DFT results

Formula & Space group & Case & Method & Result \\
\hline
NaTl-type LiZn & - & shear strain of +1.8% between the [001] and [110] directions & PET-MAD-S 1.6 (machine-learned potential) & energy relative to the unstrained structure 0.615 meV/atom; shear component of the stress tensor 0.757 GPa \\
rock-salt TiN & Fm-3m & +2.4% uniaxial strain along [111] & MEAM (force field) & energy relative to the unstrained structure 7.696 meV/atom; axial stress under uniaxial loading (tensile positive) 10.73 GPa \\
zinc blende gallium arsenide & - & ε_[110] = +1.2%, uniaxial & LDA & energy relative to the unstrained structure 1.107 meV/atom; axial stress under uniaxial loading (tensile positive) 1.400 GPa \\
orthorhombic SiS2 & Ibam & -1.2% biaxial strain in the (100) plane & MACE-MPA-0+D3(BJ) (machine-learned potential) & energy relative to the unstrained structure 1.602 meV/atom; mean in-plane stress σ∥ (positive = tensile) -0.884 GPa \\
diyttrium carbide & R-3m, no. 166 & (0001) biaxial strain, ε = +3% & PET-OMat-S (machine-learned potential) & energy relative to the unstrained structure 19.31 meV/atom; mean in-plane stress σ∥ (positive = tensile) 4.362 GPa \\
zinc-blende CdTe & F-43m & +1% biaxial strain in the (001) plane & Stillinger-Weber (force field) & energy relative to the unstrained structure 0.984 meV/atom; mean in-plane stress σ∥ (positive = tensile) 0.454 GPa \\
zinc blende ZnSe & - & (111) biaxial strain, ε = +1% & GGA-PBE & energy relative to the unstrained structure 1.808 meV/atom; mean in-plane stress σ∥ (positive = tensile) 1.192 GPa \\
B4 zinc oxide & - & (0001) biaxial strain, ε = -1% & PET-OMAD-S (machine-learned potential) & energy relative to the unstrained structure 1.547 meV/atom; mean in-plane stress σ∥ (positive = tensile) -2.087 GPa \\
c-boron nitride & - & (001) biaxial strain, ε = -3% & SevenNet-0+D3(BJ) (machine-learned potential) & energy relative to the unstrained structure 21.06 meV/atom; mean in-plane stress σ∥ (positive = tensile) -20.18 GPa \\
cubic strontium fluoride & Fm-3m, no. 225 & (001) biaxial strain, ε = -2.4% & r²SCAN & energy relative to the unstrained structure 8.951 meV/atom; mean in-plane stress σ∥ (positive = tensile) -3.495 GPa \\
NaZnAs & P4/nmm, no. 129 & (001) biaxial strain, ε = -1.5% & PET-MAD-S 1.6+D3(BJ) (machine-learned potential) & energy relative to the unstrained structure 3.106 meV/atom; mean in-plane stress σ∥ (positive = tensile) -1.769 GPa \\
2H-tin disulfide & - & (0001) plane strained biaxially by +1.6%, remaining dimensions unchanged & PBE+D3(BJ) & energy relative to the unstrained structure 5.035 meV/atom; mean in-plane stress σ∥ (positive = tensile) 2.357 GPa \\
zinc blende ZnS & F-43m, no. 216 & (001) biaxial strain, ε = +1.6% & Stillinger-Weber (force field) & energy relative to the unstrained structure 2.560 meV/atom; mean in-plane stress σ∥ (positive = tensile) 1.300 GPa \\
cubic rubidium sulfide & - & (001) biaxial strain, ε = +0.8% & PBE+D3(BJ) & energy relative to the unstrained structure 0.458 meV/atom; mean in-plane stress σ∥ (positive = tensile) 0.271 GPa \\
strontium nitride hydride & R-3m, no. 166 & ε_[11-20] = +1.2%, uniaxial & PBE+D4 & energy relative to the unstrained structure 0.777 meV/atom; axial stress under uniaxial loading (tensile positive) 1.135 GPa \\
wurtzite boron phosphide & P63mc, no. 186 & (0001) biaxial strain, ε = +1% & GGA-PBEsol & energy relative to the unstrained structure 3.282 meV/atom; mean in-plane stress σ∥ (positive = tensile) 4.528 GPa \\
B3 beryllium telluride & - & ε_[111] = -1%, uniaxial & CHGNet 0.3.0+D3(BJ) (machine-learned potential) & energy relative to the unstrained structure 0.730 meV/atom; axial stress under uniaxial loading (tensile positive) -0.958 GPa \\
RbN3 & P4/mmm & +3% biaxial strain in the (100) plane & PET-MAD-S 1.6 (machine-learned potential) & energy relative to the unstrained structure 5.990 meV/atom; mean in-plane stress σ∥ (positive = tensile) 1.532 GPa \\
rock salt strontium telluride & Fm-3m, no. 225 & (111) biaxial strain, ε = +2.4% & PET-OMat-S (machine-learned potential) & energy relative to the unstrained structure 7.236 meV/atom; mean in-plane stress σ∥ (positive = tensile) 1.241 GPa \\
rock salt cadmium oxide & - & (111) biaxial strain, ε = -0.75% & GGA-PBEsol & energy relative to the unstrained structure 0.901 meV/atom; mean in-plane stress σ∥ (positive = tensile) -1.509 GPa \\
bcc lithium metal & - & (001) biaxial strain, ε = -1.6% & PET-OMAD-S (machine-learned potential) & energy relative to the unstrained structure 0.001 meV/atom; mean in-plane stress σ∥ (positive = tensile) 0.027 GPa \\
Al2PAs & P3m1, no. 156 & (11-20) biaxial strain, ε = -1.2% & PET-OMat-S+D3(BJ) (machine-learned potential) & energy relative to the unstrained structure 3.055 meV/atom; mean in-plane stress σ∥ (positive = tensile) -1.871 GPa \\
half-Heusler ScNiSb & - & (001) biaxial strain, ε = +1.5% & vdW-DF-cx & energy relative to the unstrained structure 6.075 meV/atom; mean in-plane stress σ∥ (positive = tensile) 3.366 GPa \\
CdCl2-type cadmium bromide & - & +4.5% [11-20] uniaxial strain, lateral dimensions fixed & r²SCAN+D3(BJ) & energy relative to the unstrained structure 7.695 meV/atom; axial stress under uniaxial loading (tensile positive) 1.992 GPa \\
antiperovskite Ca3NSb & - & (111) biaxial strain, ε = -1% & GGA-PBEsol & energy relative to the unstrained structure 2.227 meV/atom; mean in-plane stress σ∥ (positive = tensile) -1.540 GPa \\
K2PdBr4 & P4/mmm & +3% uniaxial strain along [001], other dimensions held & WC & energy relative to the unstrained structure 1.583 meV/atom; axial stress under uniaxial loading (tensile positive) 0.519 GPa \\
alpha-quartz SiO2 & P3121 & +1% biaxial strain in the (0001) plane, other dimensions held & Tersoff (force field) & energy relative to the unstrained structure 1.344 meV/atom; mean in-plane stress σ∥ (positive = tensile) 1.596 GPa \\
magnesium oxide & Fm-3m, no. 225 & ε_[001] = +0.8%, uniaxial & PET-OMAD-S (machine-learned potential) & energy relative to the unstrained structure 0.450 meV/atom; axial stress under uniaxial loading (tensile positive) 1.891 GPa \\
Cu2O & Pn-3m & +0.5% biaxial strain in the (001) plane & PET-OMat-S (machine-learned potential) & energy relative to the unstrained structure -0.078 meV/atom; mean in-plane stress σ∥ (positive = tensile) -0.155 GPa \\
rhombohedral sodium azide & - & (0001) plane strained biaxially by +1.6%, remaining dimensions unchanged & GGA-PBEsol & energy relative to the unstrained structure 0.843 meV/atom; mean in-plane stress σ∥ (positive = tensile) 0.733 GPa \\
rhombohedral Al4C3 & R-3m & +0.8% uniaxial strain along [0001] & PET-MAD-S 1.6 (machine-learned potential) & energy relative to the unstrained structure 0.785 meV/atom; axial stress under uniaxial loading (tensile positive) 2.695 GPa \\
GaAl2P2Sb & P3m1, no. 156 & ε_[0001] = +2%, uniaxial & GGA-PBEsol & energy relative to the unstrained structure 3.559 meV/atom; axial stress under uniaxial loading (tensile positive) 2.526 GPa \\